compound  space group  functional  plasma energy ħω_p [eV]  √⟨v_F²⟩ [×10⁵ m/s]  ρ$_{0}$ × λ [×10⁻¹⁶ Ω m²]  min. plasma freq. [eV]  ω$_{p}$,max [eV]  product of bulk resistivity and mean free path (ρ$_{0λ}$) along the optimal axis [×10⁻¹⁶ Ω m²]
BaYbMgAs$_{2}$  No. 36  r2SCAN+rVV10  0.65  1.44  295  0.40  0.94  164